First-principles data

Q: What does optB86b-vdW give for Nb2Pd (Fmmm)?
A: The near-Fermi-level density of states (DOS, window half-width ≈ 0.2 eV) is 0.726 states/eV per atom and the average band velocity magnitude at E_F is 5.040 10⁵ m/s.

Q: What does rev-vdW-DF2 give for a (110) slab of molybdenum dioxide (t ≈ 10 Å, outermost O atoms replaced with Se)?
A: The near-Fermi-level density of states (DOS, window half-width ≈ 0.2 eV) is 0.561 states/eV per atom.

Q: What does BEEF-vdW give for a (010) slab of Sc3As2S (t ≈ 8 Å, outermost Sc atoms replaced with Ga)?
A: The near-Fermi-level density of states (DOS, window half-width ≈ 0.2 eV) is 0.290 states/eV per atom.

Q: What does DFT (PBEsol) give for a (10-10) film of Ti4Ir3 (about 13 Å thick, with Zr for the outermost Ti)?
A: The near-Fermi-level density of states (DOS, window half-width ≈ 0.2 eV) is 0.807 states/eV per atom.

Q: What does r2SCAN+SOC give for the LuAlSi (100) surface (Cmcm) (7.9-Å-thick slab) (remark: doubtful)?
A: The near-Fermi-level density of states (DOS, window half-width ≈ 0.2 eV) is 0.436 states/eV per atom.

Q: What does DFT (PBEsol) give for SmNi2Si2 (I4/mmm)?
A: The near-Fermi-level density of states (DOS, window half-width ≈ 0.2 eV) is 2.388 states/eV per atom, the spin polarization near the Fermi level is 67.39 % and the max. atomic spin moment m_s is 5.432 μ_B.

Q: What does HSE06 hybrid DFT give for the La3PdGa3Ge2 (10-10) surface (P-62m) (12.5-Å-thick slab)?
A: The near-Fermi-level density of states (DOS, window half-width ≈ 0.2 eV) is 0.369 states/eV per atom.

Task: estimate the HSE06 hybrid DFT result for the (100) surface of RuSn2 (I4/mcm) (15.9 Å film).
Answer: near-Fermi-level density of states (DOS, window half-width ≈ 0.2 eV) 0.519 states/eV per atom

Q: What does DFT (PBEsol) give for the YIr2O6 (11-20) surface (P-31m) (5.2-Å-thick slab) (remark: not the ground state)?
A: The near-Fermi-level density of states (DOS, window half-width ≈ 0.2 eV) is 0.640 states/eV per atom, the spin polarization near the Fermi level is 5.95 % and the max. atomic spin moment m_s is 0.139 μ_B.

Q: What does BEEF-vdW give for the CoCuInBi (010) surface (Pmc2_1) (16.4-Å-thick slab)?
A: The near-Fermi-level density of states (DOS, window half-width ≈ 0.2 eV) is 0.777 states/eV per atom.

Q: What does AM05 give for Ti2VC (P6_3/mmc)?
A: The near-Fermi-level density of states (DOS, window half-width ≈ 0.2 eV) is 1.105 states/eV per atom.

Q: What does HSE06 hybrid DFT give for the TaV2Ru (110) surface (F-43m) (6.5-Å-thick slab)?
A: The near-Fermi-level density of states (DOS, window half-width ≈ 0.2 eV) is 0.631 states/eV per atom.

Q: What does optB88-vdW give for Hf4ZrC2N3 (C2/m)?
A: The near-Fermi-level density of states (DOS, window half-width ≈ 0.2 eV) is 0.235 states/eV per atom.

Task: estimate the r2SCAN meta-GGA result for the YRh2As2 (100) surface (P4/nmm) (4.2-Å-thick slab).
Answer: near-Fermi-level density of states (DOS, window half-width ≈ 0.2 eV) 0.767 states/eV per atom

Task: estimate the rev-vdW-DF2 result for the Mg3IrCu2 (10-10) surface (P-3m1) (7.6-Å-thick slab) (remark: doubtful).
Answer: near-Fermi-level density of states (DOS, window half-width ≈ 0.2 eV) 0.346 states/eV per atom

Q: What does r2SCAN+D4+SOC give for the (11-20) surface of Ba3Au (R-3m) (6.9 Å film)?
A: The near-Fermi-level density of states (DOS, window half-width ≈ 0.2 eV) is 1.371 states/eV per atom.